Simulation summary

[PBE] RbLuSeTe in Pmm2, on the lattice of CsLuSeTe: mean electron effective mass = 0.39 m_e
[PBE] TbNi2Sn3 in Pbcm: formation energy = -0.45 eV/atom